- centrosymmetric orthorhombic (Pbcn) HfO2 with Mg dopants on 3.12% of the metal sites and dopant-compensating vacancies on 1.56% of the O sites, no applied stress, one SQS realization with cell contents Hf31MgO63: r2SCAN+rVV10 ECN(Mg) 4.9, mean Mg bond length 2.034 Å, ECN(Hf) 5.8, mean Hf bond length 2.077 Å, ECN(O) 2.9, mean O bond length 2.077 Å
- amorphous In-Ga-Zn oxide (In:Ga:Zn = 1:3:2), O atom (of a hydroxyl; neighbours Ga at 1.90 Å (which has 4 O), Ga at 1.96 Å (4 O); H at 0.995 Å; 0.99 Å from the defect) at an O vacancy holding two H (charge +2; as one H on metal and a hydroxyl; the missing O was bonded to 2 In and 1 Ga; nearest metals Ga at 1.9 Å, In at 2.1 Å, In at 2.2 Å, Ga at 3.2 Å and Ga at 3.2 Å): r²SCAN (remark: not checked against measurements; a learned potential made the glass; without the cell's charged background, about 0.2 eV higher per unit of positive charge; with the core hole its sign may differ) ΔE_B(O 1s, initial state) with respect to the pristine-film O average 0.91 eV, ΔE_B(O 1s, initial state) with respect to the same site in the defect-free cell 1.47 eV
- gas-phase dissociative ionization e⁻ + SiF2(NEt2) → SiF2⁺ + NEt2 + 2 e⁻: ωB97M-V//ωB97X-D3(BJ) (remark: not checked against measurements) thermodynamic energy threshold E_thr at 0 K 12.61 eV
- Ca-substituted perovskite SrTiO3 (4 Ca on Sr sites per 8 formula units), one quasi-random cell, (111) film at 0% biaxial strain, space group P1, pseudocubic axes a ≤ b ≤ c, single domain at 0 K and fixed strain: DFT-LDA (remark: the same calculation in r2SCAN+rVV10 missed its lab check; the perovskite cell's tilts and polarity may come from its cation order; the cell is polar, so this may be a frozen ferroelectric's response; r2SCAN+rVV10 missed a lab check of how strain shifts anatase's soft mode; omits the quantum motion that keeps real SrTiO3 non-polar) P_ind normal to the film (E = 1 MV/cm, softer sense) 15.13 μC cm⁻², stored energy density at an out-of-plane field of 1 MV/cm in the softer direction 5.62 J/cm³
- YPdGa (Pnma), r²SCAN meta-GGA geometry, axes labelled c, a, b from longest to shortest: LAK average carrier speed at the Fermi level 4.74 ×10⁵ m/s
- substitutional Zn on Al sites at the (112)[1-10] symmetric tilt grain boundary of θ-phase CuAl2, solute on the most highly compressed Al site, 0.83 nm² of boundary per solute atom: r²SCAN (remark: not checked against measurements) impurity segregation energy with respect to a substitutional lattice site in bulk CuAl2 (negative if bound) -0.31 eV
- aqueous [Ni(C6H5O7)(H2O)3]⁻, octahedral, triplet, ligand bound by 1 alcohol OH and 2 carboxyl O, protonated at coordinated alcohol O; ligand, in any protonation state: citrate: B3LYP-D4/C-PCM with no outer waters length of the O–H bond to the most positive H atom 0.971 Å, zero-point vibrational energy 502.6 kJ/mol, number of atoms coordinated to Ni 6
- amorphous indium zinc oxide with an atomic In:Zn ratio of 1:2, O atom (bonded to 2 In and 2 Zn; 3.85 Å from the defect) at an O vacancy holding one H (charge -1; as H on metal; the missing O was bonded to 1 In and 2 Zn; nearest metals Zn at 1.8 Å, Zn at 2.0 Å, In at 2.2 Å, In at 3.2 Å and Zn at 3.3 Å): r²SCAN (remark: such values missed their lab check; a learned potential made the glass; it may ionize in a larger cell; metals trap two of the electrons, and in HSE06 such forms are almost never as stable as charge +1) electric quadrupole coupling constant C_Q of the O-17 nucleus -2.89 MHz, electric-field-gradient (EFG) asymmetry η 0.82
- IGZO (P2/m), substitutional Se on the O site, cation-ordered model, O sublattice site surrounded by 1 Ga + 3 In at 2.15 Å on average, spin moment 1 μB at charge +3 and 0 μB at charge +2, higher-energy local minimum at charge +2: HISS (remark: it has rearranged away from the named sites; one charge is never the lowest (negative U); an unsure charge correction; one vibration describes it poorly; such barriers missed their lab check, and real ones can be far lower) height of the crossing point above the initial-state minimum in the configuration coordinate diagram, electron capture at q = +3 0.24 eV, Marcus barrier for electron capture in charge state +3 0.36 eV, classical h⁺ capture barrier (CCD curve crossing, q_initial = +2) 0.00 eV, Marcus barrier for hole capture in charge state +2 0.03 eV
- MoO2Cl2* → MoOCl2* + O* on the Si-terminated tetragonal MoSi2(112) surface: RPBE//rev-vdW-DF2 (remark: this method puts whole depositions too far uphill) energy change of the surface reaction, each species adsorbed on its own -0.33 eV
- monoclinic polymorph of ZrO2 (space group P21/c), epitaxially strained to the (111) plane of the polar phase at +1% biaxial strain, in its own lowest-energy orientation: GGA-PBEsol (remark: not checked against measurements) calculated bandgap 3.87 eV
- TS1 (aqueous Ti–O cleavage by HF2⁻, TiF3-OTi(OH)3 cluster model of TiO2), 3 further explicit waters, etchant at 1 mol/L, a path on which the metal first binds the new group; at this point: Ti-F forms and H transfer: B3LYP-D4/C-PCM length of the Ti–O bond to the leaving group 1.760 Å, magnitude of the imaginary wavenumber 66 cm^-1, bond-forming Ti–F distance 3.206 Å, bond angle between the attacking and departing groups 173 degrees
- zincblende GaN with 8.33% of the cations replaced by Be and 8.33% of the anions by O, no applied stress, one SQS realization with cell contents Ga44Be4N44O4: HSE06 on r2SCAN+rVV10 geometries (remark: not checked against measurements) E − E_wz 12.7 meV per formula unit
- LaOs4B4 (P42/n), at the r2SCAN equilibrium geometry: GGA-PBEsol ρλ along the a axis at constant λ 23.7 ×10⁻¹⁶ Ω m², resistivity–mean free path product for transport along c, constant-λ approximation 16.2 ×10⁻¹⁶ Ω m², ratio λ/⟨σ⟩ of mean free path to direction-averaged conductivity (constant λ) 20.5 ×10⁻¹⁶ Ω m²
- gas-phase dissociation Ag(CNMe) → Ag + CNMe, CNMe: methyl isocyanide: CCSD(T)//ωB97X-D3(BJ) (remark: not checked against measurements) bond cleavage energy at 0 K 0.29 eV
- β-gallium oxide (C2/m), vacancy on the Ga sublattice, at the Ga site with 4 O neighbors (average distance 1.84 Å), spin moment 2 μB in the +1 charge state and 1 μB in the 0 charge state: HISS (remark: the same atoms are lower as another defect; one charge is never the lowest (negative U); such values missed their lab check) energy released on relaxing charge state +1 from the equilibrium geometry of charge state 0 to its own 1.48 eV, mean number of phonons emitted (Huang–Rhys factor) on relaxing in charge state +1 from the charge 0 geometry 42, energy of the effective phonon mode at charge +1, 1D configuration coordinate for the +1/0 transition 31 meV, energy released on relaxing charge state 0 from the equilibrium geometry of charge state +1 to its own 1.51 eV, mean number of phonons emitted (Huang–Rhys factor) on relaxing in charge state 0 from the charge +1 geometry 42, energy of the effective phonon mode at charge 0, 1D configuration coordinate for the +1/0 transition 32 meV